First-principles data

## gas-phase protolysis MoCp2Cl2 + N2H4 → Mo(NH2NH)CpCl2 + CpH
PBE0-D3(BJ)//ωB97X-D3(BJ) results
remark: the same calculation in ωB97M-V missed its lab check on transition metals' reaction enthalpies
298 K reaction enthalpy: 20.7 kJ mol⁻¹

## α-cristobalite SiO2(101) with 4.9 OCH3 per nm², etch step (*O)3Si(OCH3) + HF(g) + HF(g) → (*O)2SiF(OCH3) + *OH + HF(g) (HF breaking the Si-O back bond, with a second HF as the proton's relay), 1.63 nm² surface cell
r2SCAN+rVV10 results
vacuum-referenced highest occupied eigenvalue of the slab prior to the step: -6.72 eV
E_LUMO (slab, before reaction, vs. vacuum): -0.48 eV
Δμ_z per cell (TS − initial surface, z pointing out of the surface): -0.16 e Å

## CH3CH2CH2CH3 adsorbed on Al-terminated Ni2Al3(10-11)
rev-vdW-DF2 results
ΔZPE of adsorption: -0.01 eV
q_ads (Bader): -0.10 e
change in work function due to adsorption of one adsorbate per 1.21 nm²: -0.24 eV
harmonic ν_max of the adsorbate: 3006 1/cm

## monoclinic ZrO2 (P21/c), C on O's site next to Hf on Zr's site, charge -1, spin 1/2, on the O site with 4 Zr at a mean 2.21 Å, about C1 symmetry
r2SCAN on HSE06 geometries results
remark: this charge is never the stable one
total spin population on the C atoms: 0.68 electrons
total spin population on the Hf atoms: 0.00 electrons
total spin population on the O atoms: 0.19 electrons
total spin population on the Zr atoms: 0.13 electrons